formula; symmetry; case; theory; remark; result; experimental value
zinc blende ScN; -; -; PBE0; -; calculated minimum direct band gap 4.398 eV; ScN (rock-salt, Fm-3m): smallest direct gap 2.1 eV
Ir3Te5Se; Cm, monoclinic; -; DFT-PBE; -; ΔE_f -0.3 eV per atom; -
calcite-type VBO3; -; -; DFT-PBE; -; "S-wave velocity of the polycrystalline material 4.841 km/s; Debye temperature Θ_D from the average sound velocity 769.7 K"; -
aluminum nitride AlN; P63/mmc, hexagonal; -; GW (G0W0@PBE); -; calculated E_g 3.3 eV; AlN (wurtzite, P63mc): band gap 6.2 eV (300 K, direct)
ordered Sn0.5Ge0.5O2; Cmmm, orthorhombic; +3% uniaxial strain along [100]; rigid-ion Morse (force field); -; min. optical phonon freq. at Γ (imag. as negative) 181.2 1/cm; -
AgSbCl4; C2/m, monoclinic; +3% biaxial strain in the (100) plane, other dimensions held; PBE+D3(BJ); doubtful; hole conductivity effective mass (directional harmonic mean) 2.323 m0; -
Li2La2PbSi2; Cmc21; -; DFT-PBEsol; -; calculated E_g 0.0 eV; -
manganese zinc tin carbide Mn6ZnSnC2; P4/mmm, tetragonal; +2.4% uniaxial strain along [100]; DFT-PBEsol; -; calculated E_g 0.0 eV; -
zirconium cobalt nickel silicide ZrCoNiSi2; I-4m2, tetragonal; -; DFT (LDA); -; "D(E) averaged from about 0.2 eV below to about 0.2 eV above E_F 0.796 states/eV per atom; largest local magnetic moment (spin contribution) 0.000 Bohr magnetons"; -
Au-Pd-Sn compound Au5PdSn6; P-3m1, trigonal; -; DFT-PBE; -; ΔE_f -0.3 eV per atom; -
4H-SiC; P63mc; at 12 GPa; DFT-PBEsol; -; relative volume variation -4.804 %; -
ordered In0.5Ga0.5Se; P-6m2, hexagonal; on the lattice of InGaS2; DFT-r2SCAN; -; calculated minimum direct band gap 1.341 eV; -